Q: What does DFT (PBEsol) give for HfVO4 [Pc] (-1% biaxial strain in the (001) plane)?
A: The electronic density of states near the Fermi level (within about 0.4 eV) is 0.356 states/eV per atom, the spin polarization around the Fermi energy is 95.48 %, the largest atomic spin magnetic moment is 0.981 Bohr magnetons, the E_strain is 2.636 meV/atom and the average in-plane stress (σ_xx + σ_yy)/2 (tensile > 0) is -3.795 GPa.

Q: What does GFN1-xTB (tight binding) give for ordered In0.4Ga0.6As [R3m] (under biaxial strain of +2% in the (0001) plane, other dimensions fixed)?
A: The E_strain is 7.538 meV/atom and the average in-plane stress (σ_xx + σ_yy)/2 (tensile > 0) is 2.314 GPa.

Task: estimate the WC result for LaYAl2O6 [I-42m] (remark: doubtful).
Answer: hole effective mass (harmonic mean over directions) 1.077 m_e

Q: What does DFT (PBEsol) give for a 2D slab of Al2PbGeI2 (remark: doubtful)?
A: The WF is 4.06 eV.